Task: estimate the HSE06+SOC result for the GaSb/In0.3125Ga0.6875As0.625Sb0.375 interface, (001) orientation, at the in-plane lattice constant of GaSb.
Answer: electron barrier from the first layer into the second -0.587 eV, hole barrier from the first layer into the second 0.171 eV, theoretical first layer's gap 0.589 eV and theoretical second layer's gap 0.174 eV